At the HSE06 + spin-orbit coupling level, electrons in BiIn2S4 (Imma) shows a Seebeck coefficient (1e+18 cm⁻³ doping, 900 K) of -11 μV K⁻¹, a Seebeck coefficient (1e+19 cm⁻³ doping, 900 K) of -11 μV K⁻¹, a Seebeck coefficient (1e+20 cm⁻³ doping, 900 K) of -11 μV K⁻¹ and a Seebeck coefficient (1e+21 cm⁻³ doping, 900 K) of -8 μV K⁻¹. At the DFT (r2SCAN) level, PdBa<sub>4</sub>O<sub>6</sub> (R-3c) (absolute temperature 600 K) shows a cubic force at classical thermal amplitudes (% of harmonic) of 24, a 100 × τ<sub>4ph</sub>⁻¹/τ<sub>total</sub>⁻¹ for heat-carrying modes of 10 and a percent of lattice heat conduction due to interband phonon tunneling of 25. According to HSE06 + spin-orbit coupling, In<sub>3</sub>AgP<sub>2</sub>Se<sub>2</sub> (P-4m2) has a relaxation-time-normalized electrical conductivity of the undoped crystal parallel to the a axis at 600 K of 0.00056 ×10¹⁸ per Ω m s, a relaxation-time-normalized electrical conductivity of the undoped crystal parallel to the a axis at 900 K of 0.022 ×10¹⁸ per Ω m s, an intrinsic c-axis conductivity per unit relaxation time (σ<sub>c</sub>/τ) at T = 600 K of 0.00047 ×10¹⁸ per Ω m s and an intrinsic c-axis conductivity per unit relaxation time (σ<sub>c</sub>/τ) at T = 900 K of 0.018 ×10¹⁸ per Ω m s. According to DFT (r2SCAN), Li2O2 (C2/m) has a convex hull distance ΔE<sub>hull</sub> of 22 meV per atom, an E<sub>coh</sub> of 3.71 eV atom⁻¹ and a ρ of 2.17 g cm⁻³. In the lab, Li2O2 (hexagonal, P63/mmc) shows a density of 2.36 g/cm³. At the r²SCAN+rVV10 level, Ba6TeSe5 (C2/m) (at 600 K) shows a median phonon MFP for thermal transport of 16 nm, a median heat-carrier speed of 1.7 km/s and a κ-weighted median phonon relaxation time of 8.4 ps. According to DFT (r2SCAN), CaMgSn (P-62m) has a Ca RMS displacement per axis at 298 K of 0.104 Å, a Mg RMS displacement per axis at 298 K of 0.109 Å and a Sn RMS displacement per axis at 298 K of 0.092 Å. At the r²SCAN+rVV10 level, Ca<sub>2</sub>Ba<sub>2</sub>Sb<sub>2</sub>O (I4/mmm) (absolute temperature 300 K) shows an ω at 50% κ<sub>ph</sub> accumulation of 44 cm^-1 and an ω at 90% κ<sub>ph</sub> accumulation of 153 cm^-1. According to DFT (r2SCAN), CdNa<sub>6</sub>O<sub>4</sub> (P4<sub>2</sub>/nmc) has an ω<sub>max</sub> of 496 cm^-1, a highest zone-center longitudinal optical phonon frequency of 494 cm^-1, an arithmetic mean of the phonon frequencies of 247 cm^-1, a first-moment Debye temperature of 474 K, a largest frequency gap in the phonon band structure of 9 cm^-1 and a zero-point vibrational energy of 45.9 meV per atom. According to r²SCAN+rVV10, NaCeSe2 (R-3m) has a Na RMS displacement per axis at 298 K of 0.142 Å, a Ce RMS displacement per axis at 298 K of 0.092 Å and a Se RMS displacement per axis at 298 K of 0.098 Å. At the r²SCAN + spin-orbit coupling level, electrons in CaPtTeO6 (P312) shows a Seebeck coefficient (1e+18 cm⁻³ doping, 300 K) of -647 μV K⁻¹, a Seebeck coefficient (1e+19 cm⁻³ doping, 300 K) of -450 μV K⁻¹, a Seebeck coefficient (1e+20 cm⁻³ doping, 300 K) of -260 μV K⁻¹ and a Seebeck coefficient (1e+21 cm⁻³ doping, 300 K) of -118 μV K⁻¹. At the HSE06 + spin-orbit coupling level, electrons in Bi3ScS6 (R-3) shows a Seebeck coefficient (1e+18 cm⁻³ doping, 900 K) of -698 μV K⁻¹, a Seebeck coefficient (1e+19 cm⁻³ doping, 900 K) of -500 μV K⁻¹, a Seebeck coefficient (1e+20 cm⁻³ doping, 900 K) of -301 μV K⁻¹ and a Seebeck coefficient (1e+21 cm⁻³ doping, 900 K) of -100 μV K⁻¹. According to hybrid DFT (HSE06), ZrGa<sub>5</sub>Y<sub>3</sub>O<sub>14</sub> (P321) has an electronic dielectric constant of 3.62, a refraction index of 1.90, a birefringence Δn of 0.054, an electronic zero-frequency reflectivity R(0) of 0.097 and an electronic polarizability α<sub>e</sub> of 31.6 Å³ per formula unit. According to DFT (r2SCAN), CsTi<sub>3</sub>O<sub>19</sub>P<sub>5</sub> (Cm) has a maximum thickness-shear electromechanical coupling coefficient k² of 1.5 %, a thin-film piezo coefficient e31f (max.) of 0.39 C/m² and a highest figure of merit for piezoelectric energy harvesting of 1.3 GPa. At the DFT (r2SCAN) level, CaWO4 (I41/a) shows a centre of the most intense infrared absorption band of 794 cm^-1, an intensity of the strongest IR band of 1835 km/mol, a sum of IR intensities of 4108 km/mol and a highest infrared-active longitudinal optical mode frequency of 903 cm^-1. According to DFT (r2SCAN), InCu<sub>2</sub>Tm<sub>2</sub> (P4/mbm) has a Tm RMS displacement per axis at 0 K of 0.035 Å, a Cu RMS displacement per axis at 0 K of 0.047 Å and an In RMS displacement per axis at 0 K of 0.041 Å. At the HSE06 + spin-orbit coupling level, GaGeSe (R-3m) shows a S (undoped, τ ∝ 1/DOS, 600 K) of -810 μV K⁻¹ and a S (undoped, τ ∝ 1/DOS, 900 K) of -544 μV K⁻¹.